DFT (r2SCAN) run on ZrHfO₄ (P-1, triclinic), Cr in an interstitial position (Crᵢ), an ordered alloy (remark: a lower state may be missing) finished: Cr local moment for q = +5 (PAW sphere) = 0.97 μ_B, Cr local moment for q = +4 (PAW sphere) = 1.76 μ_B, Cr local moment for q = +3 (PAW sphere) = 2.50 μ_B, Cr local moment for q = +2 (PAW sphere) = 3.13 μ_B, Cr local moment for q = +1 (PAW sphere) = 2.54 μ_B, Cr local moment for q = -3 (PAW sphere) = 0.94 μ_B